DFT-PBE gives a (110)-oriented surface of sylvite (KCl) (film thickness 9.0 Å) a surface energy γ of 0.25 J/m². As measured, KCl (Fm-3m) has a mean surface energy of 0.11 J/m² (298 K).

DFT-PBE gives Br on the Se site (BrSe) in Sc1 Se1 in I4/mmm (doped at 1 in 16, biaxially strained by -1.6% in the (001) plane) a N(E) within ~0.4 eV of EF of 0.624 states/eV per atom.